Calculated properties

Au6PdTi2 [#12] by r2SCAN -> calculated band gap with spin-orbit coupling 0.00 eV
Ag3Cu4 [#12] by r2SCAN -> mean Bader charge (Cu) 0.04 e, mean Bader charge (Ag) -0.05 e
TiMgTlCl6 [#9] by HSE06 -> calculated least direct gap 2.67 eV, calculated band gap with spin-orbit coupling 2.66 eV
Li4FeH6 [R-3c] by r2SCAN + spin-orbit coupling -> valence spin splitting 0.00 meV, valence spin splitting coefficient α 0.00 eV Å, conduction spin splitting 0.00 meV, conduction spin splitting coefficient α 0.00 eV Å
Tl3LiTe2Se6 [#12] by r2SCAN+rVV10 -> electrons per atom (filled shells, Se 4p) 4.5, band centre from the valence band top (filled shells, Se 4p) -2.62 eV
IrGaAl [Pnma] by r2SCAN -> interband ε2 (3 eV) 14, interband ε2 (5 eV) 14
K3LiPd2O6 [C2/m] by r2SCAN -> calculated band gap 1.7 eV
MnGe2Te2F2 [P-4m2] by r2SCAN -> density 5.61 g/cm³